{"formula": "Na2Cu3Ge4O12", "sg": "P-1", "xc": "r²SCAN", "E_f [eV atom⁻¹]": -1.54}
{"formula": "Mn2Pd3Cu2", "sg": "C2/m", "xc": "r²SCAN", "compression modulus [GPa]": 149}